1. intermetallic Ca5Ga3 (I4/mcm, No. 140): DFT-r2SCAN coefficient of thermal expansion (CTE) in the a direction at room temperature 14.1 ppm/K, b-axis CTE at room temperature 14.1 ppm/K, lattice thermal expansion coefficient (1/c)(dc/dT) at room temperature 26.0 ppm/K
2. V2B3 (vanadium boride) (Cmcm, No. 63): DFT-r2SCAN coefficient of thermal expansion (CTE) in the a direction at room temperature 8.3 ppm/K, b-axis CTE at room temperature 4.1 ppm/K, lattice thermal expansion coefficient (1/c)(dc/dT) at room temperature 4.3 ppm/K
3. Cu2GaAlS4 (copper gallium aluminum sulfide) (I-4, No. 82): DFT-r2SCAN coefficient of thermal expansion (CTE) in the a direction at room temperature 10.4 ppm/K, b-axis CTE at room temperature 10.4 ppm/K, lattice thermal expansion coefficient (1/c)(dc/dT) at room temperature 5.8 ppm/K
4. ThCr2Si2-type SmIr2Si2: DFT-r2SCAN coefficient of thermal expansion (CTE) in the a direction at room temperature 6.3 ppm/K, b-axis CTE at room temperature 6.3 ppm/K, lattice thermal expansion coefficient (1/c)(dc/dT) at room temperature 8.5 ppm/K